crystal  symmetry  measured  functional  result
tetragonal BIn6N8Sc  P-42m  -  MACE-MPA-0 (machine-learned potential)  G_VRH 48.66 GPa; E_VRH 128.6 GPa; elastic stiffness constant C11 158.9 GPa; elastic stiffness constant C12 96.27 GPa; elastic stiffness constant C13 100.3 GPa; elastic stiffness constant C33 170.2 GPa
monoclinic B4VZr3  Pm  -  PET-OMat-S (machine-learned potential)  G_VRH 141.3 GPa; E_VRH 335.7 GPa; ν_H 0.188; polycrystalline longitudinal sound velocity 7.755 km s⁻¹; polycrystalline transverse sound velocity 4.807 km s⁻¹; elastic Debye temperature θ_D 680.1 K
tetragonal As2Ga3Sb  I-4m2  -  PET-MAD-S 1.6 (machine-learned potential)  G_VRH 37.29 GPa; E_VRH 92.18 GPa; elastic stiffness constant C11 114.2 GPa; elastic stiffness constant C12 19.76 GPa; elastic stiffness constant C13 40.84 GPa; elastic stiffness constant C33 92.41 GPa
orthorhombic Si2TaTi  Pmc21  -  PET-OMat-S (machine-learned potential)  G_VRH 98.33 GPa; E_VRH 248.2 GPa
cadmoselite (cadmium selenide)  -  shear modulus = 15.3 GPa, Young's modulus = 42 GPa, C11 = 74.6 GPa (hexagonal, 298 K, ultrasound), C12 = 45.16 GPa (hexagonal, single crystal, 298 K), C13 = 39.3 GPa (hexagonal, point group 6mm, single crystal)  PBE+D3(BJ)  G_VRH 13.63 GPa; E_VRH 37.53 GPa; elastic stiffness constant C11 69.43 GPa; elastic stiffness constant C12 43.98 GPa; elastic stiffness constant C13 36.90 GPa
trigonal Al2AsInP2  P3m1  -  PET-OMat-S (machine-learned potential)  G_VRH 37.60 GPa; E_VRH 95.33 GPa; elastic stiffness constant C11 124.7 GPa; elastic stiffness constant C12 42.93 GPa; elastic stiffness constant C13 36.05 GPa; elastic stiffness constant C33 135.8 GPa
rock salt lanthanum nitride  Fm-3m  -  PET-OMat-S (machine-learned potential)  G_VRH 65.05 GPa; E_VRH 164.9 GPa; elastic stiffness constant C11 201.3 GPa; elastic stiffness constant C12 76.51 GPa; elastic stiffness constant C44 66.89 GPa
Ti  Fm-3m  Ti (phase not stated): shear modulus = 44 GPa (listed as C44 of isotropic polycrystal); Ti (α (hcp), P63/mmc): Young's modulus = 107 GPa (298 K)  GFN1-xTB (tight binding)  G_VRH 60.70 GPa; E_VRH 160.7 GPa; elastic stiffness constant C11 220.3 GPa; elastic stiffness constant C12 117.5 GPa; elastic stiffness constant C44 67.86 GPa